Simulation summary

We ran r2SCAN meta-GGA on an O atom (bonded to 4 Zn; 3.64 Å from the defect) at an O vacancy holding one H (charge +1; as H on metal; the missing O was bonded to 4 Zn; nearest metals Zn at 2.1 Å, Zn at 2.3 Å, Zn at 2.4 Å, Zn at 2.6 Å and Zn at 3.3 Å) in In-Ga-Zn oxide (amorphous, 1:1:4 metal atomic ratio) (remark: such values missed their lab check; a learned potential made the glass; includes a lasting rearrangement of the glass) and found that its quadrupole coupling C_Q of ¹⁷O is 1.14 MHz and its field-gradient asymmetry η is 0.46.

We ran r2SCAN with semicore states on an O atom (bonded to 2 In, 1 Ga and 1 Zn at 1.80 to 2.53 Å) in In-Ga-Zn oxide (amorphous, 2:1:1 metal atomic ratio) (melt-quench model no. 4, without defects) (remark: such values missed their lab check; a learned potential made the glass) and found that its quadrupole coupling C_Q of ¹⁷O is 4.24 MHz.

When an O atom (bonded to 2 Ga and 1 Zn; to 2 Ga and 2 Zn without the defect; 2.74 Å from the defect) at an O vacancy holding one H (charge -1; as H on metal; the missing O was bonded to 2 Ga and 1 Zn; nearest metals Ga at 1.7 Å, Ga at 1.8 Å, Zn at 3.1 Å, Zn at 3.3 Å and In at 3.4 Å) in amorphous InGaZnO4 of low density (5.24 g/cm³) is calculated with LAK on r2SCAN geometries (remark: such values missed their lab check; a learned potential made the glass; metals trap two of the electrons, and in HSE06 such forms are almost never as stable as charge +1), the quadrupole coupling C_Q of ¹⁷O is -3.78 MHz.

When an O atom (bonded to 1 In, 2 Ga and 1 Zn at 1.85 to 2.44 Å) in amorphous In-Ga-Zn oxide (In:Ga:Zn = 1:2:1) (defect-free, quenched sample 1) is calculated with LAK on r2SCAN geometries (remark: such values missed their lab check; a learned potential made the glass; the sign means little, as η is near 1), the quadrupole coupling C_Q of ¹⁷O is -3.10 MHz.